Crystal & Symmetry & System & Method & Remark & Result & measured \\
\hline
breithauptite (NiSb) & P63/mmc & (10-10) surface, 3.4 Å film & DFT (PBE) & - & surface energy 0.77 J m-2 & - \\
titanium platinum palladium silicide (Ti$_{2}$PtPdSi$_{2}$) & Pmn2$_{1}$ & As$_{Si}$ (next to 1 Pd, 3 Pt and 5 Ti), 1 in 8 & PET-OMat-S+D3(BJ) (machine-learned potential) & - & substitution energy E$_{sub}$ 0.64 eV & - \\
delafossite CuInO2 & R-3m & (11-20) surface, 5.0 Å film & PBE+D3 & - & CBM depth below vacuum 4.44 eV & - \\
Mo2CoS4 & C2/m & (100) surface, 16.6 Å film & DFT (PBE) & - & electron work function 3.79 eV & - \\
GeSb$_{2}$SnTe$_{5}$(0 1 0) surface & Cm & 6.1 Å film & HSE06 hybrid DFT & - & ionization energy 4.53 eV & - \\
SnSiGe2 & Pmm2 & neutral Ge vacancy (next to 2 Ge and 2 Sn), 32-atom cell, from the pure elements & DFT (PBE) & doubtful & formation enthalpy 1.41 eV & - \\
wurtzite SZn(11-20) surface & P6$_{3}$mc & 3.8 Å film & PET-MAD-S 1.6 (machine-learned potential) & - & surface energy 0.43 J m-2 & - \\
InGaAl2O6 & R3 & - & PBEsol+D3(BJ) & - & heat of formation -2.45 eV atom⁻¹ & - \\
rhodium nickel arsenide (RhNiAs) & P4/nmm & neutral Va$_{Ni}$, 24-atom cell, from the pure elements & PET-OMat-S (machine-learned potential) & - & formation enthalpy 0.37 eV & - \\
HfSe$_{2}$SnTe$_{2}$ & Pm & - & PBE+D3(BJ) & - & average DOS within approximately ±0.2 eV of the Fermi level 0.259 states/eV per atom & - \\
Sc4AlN5 & C2/m & (100) surface, 9.1 Å film & SevenNet-0+D3(BJ) (machine-learned potential) & - & surface energy 3.62 J m-2 & - \\
C$_{2}$HfSi & P3m1 & La$_{Hf}$ (site 3 of 3), 1 in 12 & DFT (PBEsol) & - & cell parameter a 3.303 Å; unit-cell parameter c 16.69 Å; average nearest-neighbor distance at the 4-coordinate dopant site 2.332 Å; volume change per atom 1.537 % & - \\
BGaP$_{2}$ & P-4m2 & Sn$_{Ga}$, 1 in 8 & rSCAN & - & calculated largest eigenvalue gap in the neighborhood of the Fermi level 0.366 eV; calculated energy gap between occupied and unoccupied states 0.000 eV & - \\
Bi2Te2Se & R-3m & sheet, 2 layers & PBE+D3(BJ) & - & cleaving energy 0.44 J m-2 & - \\
TaMo & Cmmm & neutral Mo vacancy, 32-atom cell, Ta-rich & r²SCAN+SOC & doubtful: it includes the strain energy of another functional's geometry & formation enthalpy 3.63 eV & - \\
KNaGa3 & I4/mmm & - & vdW-DF-cx & - & heat of formation -0.16 eV atom⁻¹ & - \\
S$_{3}$SeSn$_{2}$ & R-3m & - & SevenNet-l3i5 (machine-learned potential) & - & atomic volume 25.4 A^3/atom & - \\
magnesium zinc vanadium fluoride (MgZnV$_{2}$F$_{10}$) & C2 & - & DFT (PBEsol) & - & heat of formation -2.79 eV atom⁻¹ & - \\
WMoS4 & P-3m1 & neutral W interstitial, 36-atom cell, from the pure elements & MACE-MPA-0 (machine-learned potential) & doubtful: it includes the strain energy of another functional's geometry & formation enthalpy 4.32 eV & - \\
hafnium zirconium titanium oxide (HfZrTi$_{2}$O$_{8}$) & I-4m2 & - & PET-OMat-S (machine-learned potential) & - & atomic volume 12.5 A^3/atom & - \\
Zn5S3SeTe & Imm2 & (100) surface, 3.9 Å film & DFT-LDA & - & ionization energy 5.16 eV & - \\
ZnO & F-43m & Cl substituting for O, 6.25% Cl & DFT (PBEsol) & - & calculated largest eigenvalue gap in the neighborhood of the Fermi level 0.601 eV; calculated energy gap between occupied and unoccupied states 0.000 eV & undoped ZnO (zinc blende, F-43m): band gap = 3.27 eV \\
La3Co4Sn13 & Pm-3n & - & MACE-MPA-0 (machine-learned potential) & - & heat of formation -0.41 eV atom⁻¹ & - \\
B4 MgSe(11-20) surface & - & 8.4 Å film & PW91 & - & CBM depth below vacuum 3.25 eV & - \\
intermetallic MgCu$_{4}$Sn & F-43m & neutral Sn$_{Cu}$, 24-atom cell, from the pure elements & DFT (PBEsol) & - & formation enthalpy 1.43 eV & - \\
half-Heusler PtSbY & - & Zr$_{Y}$, 1 in 8 & DFT (PBE) & doubtful & substitution energy E$_{sub}$ 1.20 eV & - \\
BrCl$_{3}$Ga$_{2}$Ni$_{2}$S$_{4}$ & - & atomically thin sheet & DFT (PBEsol) & - & average DOS within approximately ±0.4 eV of the Fermi level 0.393 states/eV per atom; maximum spin magnetic moment on a single atom 0.034 μB; ΔE$_{mix}$ vs. isostructural 2D NiGaS$_{2}$Br$_{2}$ and 2D NiGaS$_{2}$Cl$_{2}$ -4.846 meV/atom & - \\
potassium lanthanum titanium oxide (KLaTi$_{2}$O$_{6}$) & I-42m & (1 0 0) facet, 5.5 Å film & DFT (PBEsol) & - & surface energy 0.84 J m-2 & - \\
epsilon-MoO$_{3}$ & - & atomically thin sheet, 1 layer & rev-vdW-DF2 & - & harmonic mean of the directional hole effective masses 1.194 m₀ & - \\
V2B3 & Cmcm & C substituting for B (site 3 of 3), 8.33% C & DFT (PBE) & - & cell parameter a 3.062 Å; cell parameter along the b axis 18.25 Å; unit-cell parameter c 2.958 Å; average nearest-neighbor distance at the 3-coordinate dopant site 1.665 Å; volume change per atom -0.647 % & - \\
rubidium fluoride (RbF) & - & (001) slab, about 11 Å thick, with K for the outermost Rb & r2SCAN meta-GGA & - & calculated E$_{gap}$ 6.11 eV & - \\
intermetallic AuInSn(11-20) surface & P3m1 & 9.4 Å film & DFT (PBE) & - & electron work function 4.22 eV & - \\